## methylated amorphous SiO2 (a model of SiOCH), with 2.8 Si-CH3 and 1.4 OH per nm², MoCl5 adsorbed on a full inhibitor layer of acetic acid (bound by AcOH + OH* → C2H3O2* + H2O; 0.7 per nm²), 1.45 nm² cell, gas at 10 Pa
transition-state theory on HSE06-D3(BJ)//r2SCAN+rVV10 results
remark: not checked against measurements; one patch of a glass that a learned potential made; the slab may have a lower form; with estimated vibrations
log10 θ_eq of the intact molecule at 400 °C, neglecting reactions: -8.6

## pristine (100) surface of TiN, tricarbonyl(1,3-cyclohexadiene)ruthenium adsorbed on a full inhibitor layer of butanal (bound by butanal → C4H7O* + ½ H2; 5.6 per nm²), less one molecule per cell,, surface cell area 1.78 nm², p = 10 Pa
transition-state theory on r2SCAN+rVV10 results
remark: not checked against measurements; its electronic state is in doubt; with estimated vibrations
log10 θ_eq of the intact molecule at 250 °C, neglecting reactions: -8.9

## amorphous Si3N4 film surface with NH2 and NH site densities of 4.3 and 4.3 nm⁻², respectively, RuO4 adsorbed on a full inhibitor layer of acetylacetone (enol) (bound by Hacac + NH2* → C5H7O2* + NH3; 3.4 per nm²), less one molecule per cell,, surface cell area 1.16 nm², p = 10 Pa
transition-state theory on optB88-vdW//r2SCAN+rVV10 results
remark: not checked against measurements; one patch of a glass that a learned potential made; the slab has a lower form; with estimated vibrations
log10 θ_eq of the intact molecule at 250 °C, neglecting reactions: -5.6

## amorphous Al2O3 with 7.2 OH/nm², MoO2Cl2 adsorbed on a full inhibitor layer of benzotriazole (bound by benzotriazole + OH* → C6H4N3* + H2O; 3.6 per nm²), surface cell area 1.11 nm², p = 10 Pa
transition-state theory on ωB97M-V//r2SCAN+rVV10 results
remark: not checked against measurements; one patch of a glass that a learned potential made; the slab has a lower form; with estimated vibrations
log10 θ_eq of the intact molecule at 400 °C, neglecting reactions: -9.3